{"compound": "ordered Zr1.75Ti0.25Co", "space_group": "P1", "system": "intermediate pair configuration", "method": "rev-vdW-DF2", "density of states within about 0.4 eV of the Fermi level [states/eV per atom]": 1.141}
{"compound": "Cr3Al", "space_group": "Pm-3n", "method": "PBEsol+DMFT", "largest lasting moment of a d shell in the paramagnet [μB]": 0.165, "largest instantaneous moment of a d shell [μB]": 1.986}
{"compound": "SrMg2In9", "space_group": "P4/mmm", "system": "lithium dopant on a magnesium site, 1 out of 8", "method": "HSE06", "remark": "doubtful", "substitution energy [eV]": -0.41}
{"compound": "indium sulfide", "space_group": "Fddd", "system": "neutral indium vacancy (site 2 of 2), simulation box of 40 atoms", "method": "r2SCAN", "mean outward shift of the defect site's first shell of neighbours [Å]": 0.138, "largest shift of a host atom [Å]": 0.252}
{"compound": "MgV2O6", "space_group": "C2/c", "system": "(001) surface, 5.4 Å film", "method": "r2SCAN+rVV10", "electron affinity [eV]": 4.63}
{"compound": "Ca2LaYAl4Si4", "space_group": "C2/m", "method": "r2SCAN+SOC", "density of states within about 0.4 eV of the Fermi level [states/eV per atom]": 0.382, "energy of mixing from CaLaAl2Si2 and CaYAl2Si2 in the P-3m1 structure [meV/atom]": 6.121}
{"compound": "Nb3VMo2Si4", "space_group": "Amm2", "method": "r2SCAN", "mean distance from V to its 6 nearest neighbours [Å]": 2.537}
{"compound": "TiV2NiSi2", "space_group": "R-3m", "method": "r2SCAN+rVV10", "remark": "doubtful: it includes the strain energy of another functional's geometry", "energy of formation [eV per atom]": -0.06}
{"compound": "Ti3Co4Ge4", "space_group": "Immm", "method": "r2SCAN", "volume [Å³ per atom]": 13.5}
{"compound": "Co3In2O8", "space_group": "C2/m", "system": "neutral indium self-interstitial, simulation box of 26 atoms", "method": "r2SCAN", "remark": "doubtful: a label or description may not fit the structure that was computed", "density of states within about 0.4 eV of the Fermi level [states/eV per atom]": 0.261, "spin polarisation near the Fermi level [%]": -9.47, "net spin moment of the cell [μB]": 3, "largest spin moment on one atom [μB]": 1.608}
{"compound": "FrYO2", "space_group": "P63/mmc", "system": "neutral francium vacancy, simulation box of 32 atoms", "method": "r2SCAN", "net spin moment of the cell [μB]": 0.941, "largest spin moment on one atom [μB]": 0.077}
{"compound": "ZrTa2NbN4 (110)", "space_group": "P4mm", "system": "8.8 Å thick film", "method": "HSE06", "computed band gap [eV]": 0.00}